Computed values

Calculations on tetragonal Ba4O10Zr3 (I4/mmm) (pressure: 12 GPa) with hybrid DFT (HSE06) yield a calculated band gap of 4.85 eV.
With DFT (r2SCAN), we obtain for RhCo3O (Pm-3m) a calculated band gap of 0.00 eV.
When Ag3AsS3 (R3c) is measured, the band gap is 2.0 eV (approximate). With HSE06@PBE, we obtain for Ag3AsS3 (R3c) a calculated band gap of 1.88 eV.
Calculations on tetragonal FrMnSb (P4/nmm) with DFT (LDA) yield a calculated band gap of 0.42 eV.